Simulation summary

isolated Sb adatom on Mo(211) / r2SCAN+rVV10 (remark: the slab's magnetism may be an artefact) / distance to the nearest Mo atom (at its lowest site): 2.77 Å / height above the clean surface's outermost atom (at its lowest site): 1.45 Å / Bader charge (at its lowest site): -0.57 e / magnitude of its Hirshfeld spin moment (at its lowest site): 0.00 μB